Computed values

amorphous Al2O3 with 7.2 OH per nm², reaction O-[C4H12NSi]* + HfCl4 → O-HfCl3* + [C4H12NSi]Cl at a full inhibitor layer of bis(dimethylamino)dimethylsilane (bound by SiMe2(NMe2)2 + H* → SiC4H12N* + C2H7N; 1.8 per nm²), 1.11 nm² cell, gas at 10 Pa by transition-state theory on r²SCAN+rVV10 (remark: not checked against measurements; an unconfirmed saddle; one patch of a glass that a learned potential made; the separated products may be too high; the slab has a lower form; with estimated vibrations) → common logarithm of the net per-site reaction rate in s⁻¹ at 150 °C, competition from other reactions ignored -12.3, common logarithm of the net per-site reaction rate in s⁻¹ at 250 °C, competition from other reactions ignored -8.8, common logarithm of the net per-site reaction rate in s⁻¹ at 350 °C, competition from other reactions ignored -7.7
OH adsorbed on Ir(211), simulation cell of 1.09 nm² in the surface plane by r²SCAN+rVV10//rev-vdW-DF2 → ΔEf per adsorbate at 0.9 nm^-2 vs. H2O(g) and H2(g), mean -0.83 eV, ΔEf per adsorbate at 3.7 nm^-2 vs. H2O(g) and H2(g), mean -0.67 eV, ΔEf per adsorbate at 5.5 nm^-2 vs. H2O(g) and H2(g), mean -0.51 eV, ΔEf per adsorbate at 12.8 nm^-2 vs. H2O(g) and H2(g), mean -0.34 eV, ΔEf per adsorbate at 14.6 nm^-2 vs. H2O(g) and H2(g), mean -0.26 eV, ΔEf per adsorbate at 16.4 nm^-2 vs. H2O(g) and H2(g), mean -0.19 eV
monoclinic ZrO2, Pb_Zr center, most favourable atomic arrangement for each defect charge by HSEsol (remark: the supercell may bias an open shell's anisotropy; not checked against measurements) → lowest diagonal component of the elastic dipole tensor in its principal axes, for charge state +1 and a Fermi level at the valence band edge (positive if it swells the crystal) 2.0 eV, intermediate principal value of the elastic dipole tensor (positive = expansive) for charge state +1, Fermi level at the VBM 6.7 eV, P1 in the +1 charge state for EF = Ev (elastic dipole principal values ordered P1 ≥ P2 ≥ P3, positive for dilatation of the crystal) 9.9 eV
0.25 ML O(hcp)/Ru(0001) in the (2×2) phase, reaction RuCp2 → Ru(C5H5)* + C5H5* (RuCp2 = bis(cyclopentadienyl)ruthenium), 1.01 nm² supercell, gas pressure 10 Pa by transition-state theory on rev-vdW-DF2//r²SCAN+rVV10 (remark: this method missed its lab check on sticking probabilities; the saddle covers only part of the step; with estimated vibrations) → common logarithm of the forward reaction rate coefficient (per second, from the adsorbed state) at 250 °C 5.1
gaseous POBr, name: bromooxophosphorus by binary-encounter-Bethe (BEB) theory on Hartree-Fock orbitals with an ωB97M-V threshold (remark: not checked against measurements) → Maxwellian-averaged ionization rate coefficient at an electron temperature of 2 eV 1.6e-16 m³/s, Maxwellian-averaged ionization rate coefficient at an electron temperature of 3 eV 1.5e-15 m³/s, Maxwellian-averaged ionization rate coefficient at an electron temperature of 5 eV 1e-14 m³/s, Maxwellian-averaged ionization rate coefficient at an electron temperature of 10 eV 5.4e-14 m³/s
formation of the MoCl(CO)2⁻ product ion from gas-phase MoCl(CO)3⁻ by CO loss by ωB97M-V//ωB97X-D3(BJ) (remark: not checked against measurements) → dissociation energy at 0 K 2.62 eV
amorphous mixed oxide of indium, gallium and zinc in the atomic proportions 4:2:3, O atom (bonded to 1 In, 1 Ga and 1 Zn; 1.50 Å from the defect) at an O vacancy holding two H (charge +2; as one H on metal and a hydroxyl; the missing O was bonded to 2 In and 2 Ga; nearest metals Ga at 1.8 Å, Ga at 2.2 Å, In at 2.4 Å, In at 2.5 Å and Zn at 3.5 Å) by HSE06 on r²SCAN geometries (remark: such values missed their lab check; a learned potential made the glass) → C_Q(¹⁷O) 4.10 MHz
8-layer stack of BN in Ab Bc Ca Ab Bc Ca Ab Bc stacking, atomic planes listed from the bottom, A/B/C for anions and a/b/c for cations by DFT-LDA (remark: not checked against measurements) → vdW gap d_vdW between layers 7 and 8 from the bottom (atomic plane to atomic plane) 3.228 Å
AlN, Cd_Al center, most favourable atomic arrangement for each defect charge by DD-r²SCAN (remark: not checked against measurements) → relaxation volume for q = +1, EF at the VBM 10.4 Å^3, defect relaxation volume in charge state +1 at EF = E_CBM 17.4 Å^3, dE_f/dε_∥ ((001) biaxial strain, tension positive, charge state +1, EF = E_VBM) -134 meV/%, minimum ∂E_form/∂ε over orientations, uniaxial tension along [100] with lateral relaxation, charge state +1, Fermi level at Ev -88 meV/%, formation energy change per unit tensile strain under [100] uniaxial stress, highest value over orientations, q = +1, EF at the valence band maximum -28 meV/%
NiSi2 [Fm-3m], B_Si center by PBEsol + defect scattering theory (remark: not checked against measurements; the real crystal may never be dilute in its defects) → specific residual resistivity (dilute limit) 0.928 μΩ cm per at.%
tetragonal (P42/nmc) ZrO2 with Si on 6.25% of the cation sites, clamped to the polar phase's (111) plane at -2% biaxial strain, in its own lowest orientation, one quasi-random Zr30Si2O64 cell by HSE06 on r²SCAN+rVV10 geometries (remark: not checked against measurements) → calculated electronic band gap (counting any defect levels) 5.71 eV
gas-phase reaction RhCp(CO)2 + NH3 → Rh(NH2)(CO)2 + CpH by transition-state theory on ωB97M(2)//PBE0-D3(BJ) (remark: not checked against measurements; the saddle lies below the separated products; the barrier from the reactants' complex may be much higher) → log10 of the pseudo-first-order rate constant in s⁻¹ at 100 Pa of co-reactant and 200 °C -14.3, log10 of the pseudo-first-order rate constant in s⁻¹ at 100 Pa of co-reactant and 300 °C -10.7, log10 of the pseudo-first-order rate constant in s⁻¹ at 100 Pa of co-reactant and 400 °C -8.8